Computed values

r2SCAN run on orthorhombic YInGaSn [Pmmm] finished: absorption cross section per unit volume of a small sphere in water from 400 to 700 nm = 11 μm²/μm³, absorption cross section per unit volume of a small sphere in water from 700 to 1350 nm = 3.4 μm²/μm³
r2SCAN run on rhombohedral Sr₂YPt₉ [R3̄m] finished: CIELAB lightness L* = 82, CIELAB red-green coordinate a* = 0.00, CIE 1976 b* coordinate = 4, C*ab = 4
r2SCAN+rVV10 run on rhombohedral TlInAl₂Br₈ [R3̄] finished: valence-band separation Ev1 − Ev2 = 0.73 eV
r2SCAN run on orthorhombic V₃Mn₄Ge [Pmmm] finished: density of states at the Fermi level = 0.31 per eV per atom